Calculated properties

Calculations on Mg3 S1 Se2 (Cc) with GGA-PBEsol (remark: doubtful) yield a directionally averaged hole effective mass (harmonic mean) of 0.570 m_0. With r2SCAN-L, we obtain for Ge1 Mg4 O8 Si1 (P3m1) a directionally averaged hole effective mass (harmonic mean) of 3.645 m_0. With LMBJ, we obtain for ordered Al<sub>2</sub>Se<sub>1.5</sub>S<sub>1.5</sub> (Cm) a directionally averaged hole effective mass (harmonic mean) of 0.965 m_0. With HLE17, we obtain for S4 Sb6 Se2 Te3 (Cm) (remark: doubtful) a directionally averaged hole effective mass (harmonic mean) of 0.483 m_0. With DFT-LDA, we obtain for Pb3 Se4 Sn2 Te1 (R3m) (remark: doubtful: the gap is so narrow that the bands may be inverted) a directionally averaged hole effective mass (harmonic mean) of 0.178 m_0. Calculations on CsTaAsPO8 (Cm) with HSE (remark: doubtful: two programs disagree under PBEsol) yield a directionally averaged hole effective mass (harmonic mean) of 4.277 m_0. Calculations on C1 F2 Sc2 (R-3m) with rev-vdW-DF2 (remark: doubtful) yield a directionally averaged hole effective mass (harmonic mean) of 1.068 m_0. With r2SCAN+rVV10, we obtain for F1 H7 Lu8 O8 (R3m) a directionally averaged hole effective mass (harmonic mean) of 1.180 m_0 and a formation energy referenced to the R-3m phases of LuOF and LuOH of 4.611 meV atom⁻¹. Calculations on Br5 Cl1 Cs2 Ti1 (I4mm) with DFT-LDA (remark: doubtful) yield a directionally averaged hole effective mass (harmonic mean) of 1.441 m_0. With TM, we obtain for KAs2 (C2/m) a directionally averaged hole effective mass (harmonic mean) of 0.528 m_0. With r²SCAN, we obtain for Ga1 O4 V1 (P2/c) (remark: doubtful) a directionally averaged hole effective mass (harmonic mean) of 1.112 m_0. Calculations on La1 Lu4 N6 Y1 (C2) with r²SCAN yield a directionally averaged hole effective mass (harmonic mean) of 0.388 m_0. With HISS, we obtain for BeCdSe2 (Pmn21) (remark: doubtful) a directionally averaged hole effective mass (harmonic mean) of 0.700 m_0. Calculations on Ba1 Bi1 Ca1 Cd1 P1 (Cmc2<sub>1</sub>) with r²SCAN yield a directionally averaged hole effective mass (harmonic mean) of 0.169 m_0. With optB88-vdW, we obtain for K2CdSnS4 (I-42m) a directionally averaged hole effective mass (harmonic mean) of 1.169 m_0. Calculations on ordered AlP<sub>0.2</sub>As<sub>0.8</sub> (Imm2) with GGA-PBEsol yield a directionally averaged hole effective mass (harmonic mean) of 0.410 m_0, a modulus of rigidity (Hill average) of 40.66 GPa, a Hill-averaged Young's modulus of 103.3 GPa, a Voigt-Reuss-Hill Poisson ratio ν<sub>VRH</sub> of 0.271, a Vickers hardness (empirical model) of 6.140 GPa and a longitudinal sound velocity v<sub>l</sub> (polycrystalline) of 6.121 km s⁻¹. With PBEsol+D3, we obtain for Br2 Ca3 O4 Si1 (P-1) (remark: doubtful) a directionally averaged hole effective mass (harmonic mean) of 1.262 m_0. Calculations on Na2 S3 Sb2 Se1 (Pm) with TASK yield a directionally averaged hole effective mass (harmonic mean) of 1.378 m_0 and a median optical transition energy E<sub>med</sub> of 4.732 eV. Calculations on ordered Si<sub>0.5</sub>Ge<sub>0.5</sub>C (Pmn2<sub>1</sub>) with WC yield a directionally averaged hole effective mass (harmonic mean) of 0.595 m_0. With r²SCAN, we obtain for Ag3 As1 O8 P1 Sc1 (Cm) (remark: doubtful) a directionally averaged hole effective mass (harmonic mean) of 4.392 m_0. Calculations on Hf2 S3 Se3 Zr1 (R3) with GLLB-SC yield a directionally averaged hole effective mass (harmonic mean) of 0.359 m_0. With r2SCAN+rVV10, we obtain for K3ScH6 (C2/m) a directionally averaged hole effective mass (harmonic mean) of 1.806 m_0. With r²SCAN, we obtain for Pb4 Se1 Sn1 Te4 (I4mm) a directionally averaged hole effective mass (harmonic mean) of 0.185 m_0. With r2SCAN+rVV10, we obtain for Ga2 In4 Se3 Te3 (Cm) a directionally averaged hole effective mass (harmonic mean) of 0.218 m_0.